First-principles data

Formula, Space group, Functional, Result
tetragonal PbSe2Zn, "P4mm, No. 99", WC, density of electronic states g(E) within roughly 0.2 eV on either side of the Fermi level 0.244 states/eV per atom; mean carrier speed at the Fermi energy 5.774 10⁵ m/s
tetragonal CeSbSi2Ti2, "P4mm, No. 99", DFT (PBEsol), density of electronic states g(E) within roughly 0.2 eV on either side of the Fermi level 1.810 states/eV per atom; DOS spin polarization near EF 35.76 %; largest local spin magnetic moment μ_spin 0.576 μ_B